{"formula": "Ti₃MoPt", "sg": "Cmcm, no. 63", "case": "(110) facet, 8.5 Å thin film", "xc": "HSE06 hybrid DFT", "remark": "doubtful: it includes the strain energy of another functional's geometry", "γ_surf [J/m^2]": 2.55}
{"formula": "Zr₂CoNi", "sg": "P2₁/m, no. 11", "xc": "BLYP", "density of electronic states g(E) within roughly 0.4 eV on either side of the Fermi level [states/eV per atom]": 0.809}
{"formula": "HfTe₃", "sg": "P2₁/m, no. 11", "case": "tantalum-on-hafnium substitution, 1 in every 8 substituted", "xc": "HSE06 hybrid DFT", "density of electronic states g(E) within roughly 0.4 eV on either side of the Fermi level [states/eV per atom]": 0.211}
{"formula": "ordered W₀.₄Mo₀.₆N", "sg": "P6̄m2, no. 187", "case": "phosphorus-on-nitrogen substitution (site 1 of 3), with 6.67% phosphorus", "xc": "HSE12", "density of electronic states g(E) within roughly 0.4 eV on either side of the Fermi level [states/eV per atom]": 0.293}
{"formula": "SrPd₂P₄", "sg": "I4/mmm, no. 139", "xc": "MACE-MPA-0 (machine-learned potential)", "C44 [GPa]": 16.95, "Poisson's ratio from the Hill-averaged bulk and shear moduli": 0.385, "polycrystalline longitudinal sound velocity [km s⁻¹]": 4.553, "shear sound speed (polycrystalline) [km s⁻¹]": 1.970, "ΘD (elastic) [K]": 244.0}
{"formula": "RhPt₂Zn", "sg": "I4/mmm, no. 139", "xc": "DFT (PBEsol)", "polycrystalline longitudinal sound velocity [km s⁻¹]": 4.595, "shear sound speed (polycrystalline) [km s⁻¹]": 2.176, "ΘD (elastic) [K]": 300.9}
{"formula": "ZrSi₂", "sg": "C2/c, no. 15", "case": "nickel-on-silicon substitution (next to 2 Si and 6 Zr), 1 in every 20 substituted", "xc": "DFT (PBEsol)", "substitution energy E_sub [eV]": 0.43}
{"formula": "UPdIn", "sg": "P31m, no. 157", "case": "neutral indium-on-palladium antisite defect (next to 6 In and 3 U), 27 atoms per supercell", "xc": "rVV10", "density of electronic states g(E) within roughly 0.4 eV on either side of the Fermi level [states/eV per atom]": 1.685, "spin polarisation in the vicinity of the Fermi level [%]": 68.74, "total magnetization of the cell [μB]": 22.5, "largest on-site spin moment [μB]": 2.209}
{"formula": "YScCSe", "sg": "R3m, no. 160", "xc": "DFT-LDA", "remark": "doubtful: it includes the strain energy of another functional's geometry", "formation energy [eV/atom]": -1.17}
{"formula": "SiSbTe3", "sg": "R-3", "xc": "rVV10", "B0 [GPa]": 27}
{"formula": "Ga₅AlP₃As₃", "sg": "P3m1, no. 156", "case": "mercury-on-gallium substitution (site 1 of 5), 1 in every 15 substituted", "xc": "HSE06 hybrid DFT", "substitution energy E_sub [eV]": 1.94}
{"formula": "Y₂CoZn", "sg": "P4/mmm, no. 123", "case": "(110) facet, 4.8 Å thin film", "xc": "BLYP", "magnetic moment per atom [μ_B/atom]": 0.00}
{"formula": "3R-AgInO₂", "case": "cadmium-on-indium substitution, 1 in every 7 substituted", "xc": "DSH", "calculated E_LUMO − E_HOMO [eV]": 0.000}
{"formula": "Hf₂ZrCo₃", "sg": "P4/mmm, no. 123", "case": "(110) facet, 8.8 Å thin film", "xc": "rVV10", "density of electronic states g(E) within roughly 0.2 eV on either side of the Fermi level [states/eV per atom]": 0.733, "spin polarisation in the vicinity of the Fermi level [%]": -0.33}
{"formula": "ordered PdPtSi₀.₅Ge₀.₅", "sg": "Imma, no. 74", "xc": "DFT-LDA", "remark": "doubtful: it includes the strain energy of another functional's geometry", "formation energy referenced to the P4/nmm phases of PdPtGe and PdPtSi [meV/atom]": 3.592}
{"formula": "IrCuAl", "sg": "I4mm, no. 107", "xc": "DFT (PBEsol)", "average volume per atom [Å3/atom]": 12.9}